| Compound | Symmetry | Case | Theory | Remark | A$_{iso}$(⁶⁹Ga) [MHz] | Dipolar hyperfine coupling T(⁶⁹Ga) (A∥ = A$_{iso}$ + 2T) [MHz] |
|---|---|---|---|---|---|---|
| beta-gallia | C2/m, No. 12 | Mo-on-Ga substitution ($\mathrm{Mo_{Ga}}$), charge +1, spin 1, on the Ga site with 6 O at a mean 2.00 Å, about C1 symmetry, nucleus: Ga with 4 O at 1.82 to 1.87 Å, 3.36 Å from the atom with the most spin | PBEsol on HSE06 geometries | the isotropic part lacks core polarization | 45.5 | 1.94 |
| wurtzite GaN | P63mc | B on Ga's site next to interstitial Be, charge +1, spin 1/2, about Cs symmetry, nucleus: Ga with 4 N at 1.93 to 1.95 Å, 4.81 Å from the atom with the most spin, mean of 2 alike | HSE | this charge is never the stable one; the isotropic part lacks core polarization | 46.7 | 2.18 |